DFT results

Within r2SCAN, AgAlCu₂ (space group P6̄m2, #187) is found to have a cell volume per atom of 13.9 Å^3/atom.

Ga2Al3P2Sb3 (space group R3m) (at 1.5 GPa) was studied in SOGGA, where its cell volume per atom equals 24.5 Å^3/atom.